r²SCAN-D4/SMD//B3LYP-D4 predicts that the aqueous cleavage of the Si-O bond of Si(OH)F2-OSiH3 (a cluster model of SiO2) by water (helped by F⁻) (3 further explicit waters, etchant at 1 mol/L, associative path) (remark: this method missed its lab check; the change with temperature is unreliable) has a log10 of the Eyring rate per bond in s⁻¹ (80 °C, 1 mol/L of etchant) of 4.4.
PBE0-D3(BJ)/SMD//B3LYP-D4 predicts that H2SO4 attack on a Zr(OH)3-OZr(OH)3 cluster representing ZrO2 with Zr–O bond rupture in aqueous medium (3 further explicit waters, etchant at 1 mol/L, its parts already together, a path on which the metal first binds the new group) (remark: this method missed its lab check; the change with temperature is unreliable; the metal has fewer neighbors than in many solids, so may react far more easily than its film; the metal may hold too few waters; ωB97M-V's barriers on metals are below measured ones; forms with a further bridge, which can be much lower, were left out) has a log10 of the Eyring rate per bond in s⁻¹ (80 °C, 1 mol/L of preassociated etchant) of 6.6 and a log10 of the Eyring rate per bond in s⁻¹ (160 °C, 1 mol/L of preassociated etchant) of 7.8.